Calculated properties

[HSE06] alpha-Al2O3, O–Hf defect pair (O_i–Hf_Al), charge +2, spin 1/2, about C1 symmetry, nucleus: O with 4 Al at 1.87 to 2.03 Å, 3.55 Å from the atom with the most spin: p-projected spin magnetization within the atom's PAW sphere = 0.014 electrons
[GGA-PBEsol] Ir (space group Fm-3m, no. 225), randomly distributed Ag_Ir substitutional defects, N_defects/N_sites = 12.0/100: d_min(Ag–Ag) = 2.68 angstrom, minimum interatomic distance r_min for Ag-Ir pairs = 2.68 angstrom, d_min(Ir–Ir) = 2.60 angstrom
[r2SCAN + Landauer transport] P substituting for Al at the Σ5 (210)[001] symmetric tilt grain boundary in CsCl-type RuAl, 2.51 solute atoms per nm² (remark: this method missed its lab check on pure metals' clean boundaries; may not be converged): ΔγGB (specific resistance change from the clean GB) = 0.49 fΩ m², RA = 2.29 fΩ m², mean electron reflectance = 75.4 %, areal Landauer conductance = 0.3288 ×10¹⁵ S/m²
[transition-state theory with Eckart tunneling on ωB97M-V//ωB97X-D3(BJ)] gas-phase protolysis Rh(EtCp)(chd) + HBr → Rh(chd)Br + EtCpH, EtCpH: 1-ethylcyclopentadiene, chd: 1,3-cyclohexadiene (remark: this method missed its lab check on rates): log10 P_rxn (per collision, T = 100 °C, high-pressure limit) = -13.6, log10 P_rxn (per collision, T = 200 °C, high-pressure limit) = -11.7, log10 P_rxn (per collision, T = 300 °C, high-pressure limit) = -10.4, log10 P_rxn (per collision, T = 400 °C, high-pressure limit) = -9.5